Task: estimate the GGA-PBEsol result for a lone Mn atom adsorbed on Pt(111) with both in-plane lattice constants expanded by 1.5%.
Answer: d_min(adatom–Pt) at the lowest-energy adsorption site 2.47 Å, z_ad − z_top(clean) at the lowest-energy site 1.81 Å, Bader partial charge at the energetically preferred site 0.82 e, magnitude of the adatom's Hirshfeld magnetic moment (spin only) at the lowest-energy site 4.30 μB and energy cost of moving from the fcc to the hcp hollow -0.018 eV